Simulation summary

BEEF-vdW gives the magnesium mercury telluride MgHg6Te7 (R3m, no. 160) a ΔHf of -0.16 eV atom⁻¹. PBEsol gives Ca3NF3 (Pm-3m, no. 221) a ΔHf of -2.89 eV atom⁻¹. PBEsol gives Rb2Ca2SbBi (P4mm) (-3% uniaxial strain along [100]) a mean atomic volume of 39.9 A^3/atom. optB88-vdW predicts that the Mo-Ir compound MoIr2 (Cmcm, no. 63) has a density of states within about 0.2 eV of the Fermi energy of 0.685 states/eV per atom.